intermetallic Al₃Ni in Pnma, Va_Ni center / RPBE + transition-state theory with r2SCAN vibrations (remark: the same calculation in r2SCAN missed its lab check on diffusion in compounds) / log10 Dd ∥ b (defect diffusivity in cm²/s, T = 300 °C) -18.7
vacant surface lattice site on (111)-oriented fcc Cu, ideal, unreconstructed surface / PBEsol + transition-state theory with r2SCAN vibrations (remark: the same calculation in r2SCAN missed its lab check on pure metals' adatoms) / log10 D_defect (cm²/s) at 300 °C -8.8 / log10 δD_s (cm³/s) at 100 °C -32.1 / log10 δD_s (cm³/s) at 300 °C -24.2 / log10 δD_s (cm³/s) at 400 °C -22.0
Si-site vacancy at the Ca/Si-terminated surface of the CrB-type CaSi(001) slab, ideal, unreconstructed surface / PBEsol + transition-state theory with r2SCAN vibrations (remark: the same calculation in r2SCAN missed its lab check on pure metals' adatoms; may not be converged with the cell's size; this ideal face wouldn't be stable in equilibrium) / lg D_defect (D in cm²/s, 300 °C, along [100]) -14.4
intermetallic Al₃Y in P6₃/mmc, aluminum-on-yttrium-site plus yttrium monovacancy pair / RPBE + transition-state theory with r2SCAN vibrations (remark: the same calculation in r2SCAN missed its lab check on diffusion in compounds) / log₁₀ of the defect's own diffusivity parallel to c (cm²/s, not multiplied by defect concentration) at 300 °C -23.8
intermetallic HfAl in Cmcm, hafnium-on-aluminum-site plus aluminum monovacancy pair / PBEsol + transition-state theory with r2SCAN vibrations (remark: the same calculation in r2SCAN missed its lab check on diffusion in compounds) / log₁₀ of the defect's own diffusivity parallel to c (cm²/s, not multiplied by defect concentration) at 300 °C -11.0
zirconium silicide Zr₂Si in I4/mcm, Zrᵢ center / RPBE + transition-state theory with r2SCAN vibrations (remark: the same calculation in r2SCAN missed its lab check on diffusion in compounds) / log₁₀ of the defect's own diffusivity parallel to c (cm²/s, not multiplied by defect concentration) at 300 °C -4.9
IrSi in Pnma, Ir on Si's site paired with one Si vacancy / RPBE + transition-state theory with r2SCAN vibrations (remark: the same calculation in r2SCAN missed its lab check on diffusion in compounds; the perfect crystal would probably distort at 0 K; the crystal distorts easily, so it may depend on the cell) / log10 Dd ∥ b (defect diffusivity in cm²/s, T = 300 °C) -9.4
lutetium silicide LuSi in Cmcm, Va_Si center / PBEsol + transition-state theory with r2SCAN vibrations (remark: the same calculation in r2SCAN missed its lab check on diffusion in compounds) / log₁₀ of the defect's own diffusivity parallel to c (cm²/s, not multiplied by defect concentration) at 300 °C -8.7
Au adatom on the terminating Al layer of the P21/m AuAl(001) slab, ideally cleaved surface, lowest-energy termination, cell angle β = 92° / r2SCAN + transition-state theory with r2SCAN vibrations (remark: this method missed its lab check on pure metals' adatoms; its lowest form is Al vacancy plus Al adatom plus Au adatom; a lower path may exist; this ideal face wouldn't be stable in equilibrium) / lg D_defect (D in cm²/s, 300 °C, along [010]) -7.4 / log₁₀ δD (surface mass transport, cm³/s, 100 °C, along [010], stoichiometric) -21.7 / log₁₀ δD (surface mass transport, cm³/s, 300 °C, along [010], stoichiometric) -17.6 / log₁₀ δD (surface mass transport, cm³/s, 400 °C, along [010], stoichiometric) -16.4
Zr adatom on Al-terminated L12 Al3Zr(110), unreconstructed surface, lowest-energy termination / RPBE + transition-state theory with r2SCAN vibrations (remark: the same calculation in r2SCAN missed its lab check on pure metals' adatoms) / lg D_defect (D in cm²/s, 300 °C, along [001]) -10.8 / log₁₀ δD (surface mass transport, cm³/s, 100 °C, along [001], stoichiometric) -35.7 / log₁₀ δD (surface mass transport, cm³/s, 300 °C, along [001], stoichiometric) -26.4 / log₁₀ δD (surface mass transport, cm³/s, 400 °C, along [001], stoichiometric) -23.9
intermetallic Al₂La in Fd-3m, Va_Al center / PBEsol + transition-state theory with r2SCAN vibrations (remark: the same calculation in r2SCAN missed its lab check on diffusion in compounds) / log10(D_defect / cm² s⁻¹) at 300 °C -9.5
intermetallic Al₃Hf in I4/mmm, Va_Hf center, tetragonal D0_22-ordered, space group I4/mmm (No. 139) / r2SCAN + transition-state theory with r2SCAN vibrations (remark: this method missed its lab check on diffusion in compounds) / log10 D_defect (cm²/s) at 300 °C, in-plane (⊥ c) -26.9
aluminum vacancy at a C15-structured Al₂Lu surface with (100) orientation and an outermost Lu layer, unreconstructed surface, lowest-energy termination / RPBE + transition-state theory with r2SCAN vibrations (remark: the same calculation in r2SCAN missed its lab check on pure metals' adatoms; its lowest form is Lu vacancy plus Lu on Al's site; this ideal face wouldn't be stable in equilibrium) / log₁₀ D_defect (cm²/s, 300 °C, slower of two orthogonal surface axes) -18.2 / log10 of the surface mass-transport diffusivity δD (cm³/s) at 100 °C along the slower of two perpendicular surface axes of the stoichiometric crystal -39.5 / log10 of the surface mass-transport diffusivity δD (cm³/s) at 300 °C along the slower of two perpendicular surface axes of the stoichiometric crystal -28.8 / log10 of the surface mass-transport diffusivity δD (cm³/s) at 400 °C along the slower of two perpendicular surface axes of the stoichiometric crystal -25.8
intermetallic RhAl in Pm-3m, Va_Rh center / RPBE + transition-state theory with r2SCAN vibrations (remark: the same calculation in r2SCAN missed its lab check on diffusion in compounds) / log10(D_defect / cm² s⁻¹) at 300 °C -27.9
Au adatom on Al-terminated fluorite AuAl2(111), unreconstructed surface, lowest-energy termination / RPBE + transition-state theory with r2SCAN vibrations (remark: the same calculation in r2SCAN missed its lab check on pure metals' adatoms; this ideal face wouldn't be stable in equilibrium) / log10 D_defect (cm²/s) at 300 °C -7.2 / common logarithm of the surface mass-transport product δD (cm³/s) in stoichiometric material at 100 °C -20.3 / common logarithm of the surface mass-transport product δD (cm³/s) in stoichiometric material at 300 °C -16.9 / common logarithm of the surface mass-transport product δD (cm³/s) in stoichiometric material at 400 °C -16.0
palladium silicide PdSi in Pnma, palladium-on-silicon-site plus silicon monovacancy pair / RPBE + transition-state theory with r2SCAN vibrations (remark: the same calculation in r2SCAN missed its lab check on diffusion in compounds; a lower path may exist) / log10 Dd ∥ a (defect diffusivity in cm²/s, T = 300 °C) -11.1